Simulation summary

With r2SCAN+U, we obtain for BaMn2O(PO4)2 [C2, #5] an energy of formation of -2.6 eV/atom.
With DFT (r2SCAN), we obtain for AgAlGeO4 [R3c, #161] a density of 3.34 g/cm³, an energy above competing phases of 97 meV/atom and a cohesive energy of 5.03 eV/atom.
Calculations on MgHfO3 [R-3, #148] with r2SCAN+rVV10 yield a net moment of 0.0 μB/atom.
With HSE06+D3, we obtain for Mg6GeO8 [Fm-3m, #225] a volume of 9 Å³/atom.
With r2SCAN+rVV10, we obtain for ordered Mg0.25Cd0.75S [P-43m, #215] a calculated band gap of 2.1 eV.
With DFT (r2SCAN), we obtain for GdPd2O4 [I41/a] a shear modulus of 61 GPa and a Young's modulus of 163 GPa.
Calculations on the (201) surface of Sc2ZnGe2 [P4/mbm, #127] with DFT (r2SCAN) yield a surface energy of 1.2 J/m2.
Calculations on the (102) surface of Cu2InBS4 [I-4, #82] with DFT (r2SCAN) yield a surface energy of 0.5 J/m2.
Calculations on BaCu2SnS4 [P3121, #152] with hybrid DFT (HSE06) yield a complexity factor of the electrons in HSE06 of 0.9, an electron mass in HSE06, in the lightest direction of 0.23 mₑ, an electron mass in HSE06, in the heaviest direction of 0.24 mₑ, a least vertical distance from the electrons' band to the next, near its edge, in HSE06 of 0.71 eV, an assured complexity factor of the electrons in HSE06 of 0.9 and an assured density-of-states mass of the electrons in HSE06 of 0.22 mₑ.
With hybrid DFT (HSE06), we obtain for AlMoO3 [C2/c] (temperature: 300) a share of the heat-carrying phonons' scattering that is by four-phonon collisions at 300 K by the Boltzmann equation in HSE06 of 2.4 % and a free path beyond which half of the heat is carried at 300 K by the Boltzmann equation in HSE06 of 93.5 nm.
Calculations on KAs [P212121, #19] with derived from AMSET without the carriers' screening of phonons (r2SCAN's bands fitted to HSE06's, with spin-orbit coupling), and from the phonons' Boltzmann equation (r2SCAN) yield a peak figure of merit with holes at 600 K for the lattice scaled from 300 K of 0.32.
Experimentally, Li2BeSiO4 (Pc) has a density of 2.688 g/cm³ (liberite). Calculations on Li2BeSiO4 [Pc, #7] with DFT (r2SCAN) yield a density of 2.72 g/cm³, an energy above competing phases of -36 meV/atom and a cohesive energy of 5.70 eV/atom.
With r2SCAN+rVV10, we obtain for the (112) surface of SrZnBi2 [Cmcm] a surface energy of 0.4 J/m2.
With hybrid DFT (HSE06), we obtain for ScMo2O6 [P21, #4] a free path beyond which half of the heat is carried at 300 K by the Boltzmann equation in HSE06 of 54.5 nm and a share of the heat-carrying phonons' scattering that is by four-phonon collisions at 300 K by the Boltzmann equation in HSE06 of 4.1 %.
With HSEsol, we obtain for MgCd2Te3 [Cc] a net moment of 0.0 μB/atom.
With DFT (r2SCAN), we obtain for Nd3In4Ge [I4/mcm] an energy of formation of -0.7 eV/atom.